Task: estimate the r²SCAN result for a Zn atom (bonded to 3 O; to 4 O without the defect; 3.49 Å from the defect) at interstitial H (charge -1; as a hydroxyl; nearest metals Zn at 2.2 Å, Zn at 2.3 Å, Zn at 2.4 Å, Zn at 2.4 Å and Zn at 2.5 Å) in In-Zn-O in the amorphous phase (In:Zn at. ratio 1:5) (remark: not checked against measurements; a learned potential made the glass; metals trap two of the electrons, and in HSE06 such forms are almost never as stable as charge +1; includes a lasting rearrangement of the glass; without the cell's charged background, about 0.2 eV higher per unit of positive charge; with the core hole its sign may differ).
Answer: Zn 1s binding energy shift in the initial-state approximation, relative to the Zn mean in the pristine film 0.61 eV and Zn 1s binding energy shift in the initial-state approximation, relative to the same atom without the defect 0.04 eV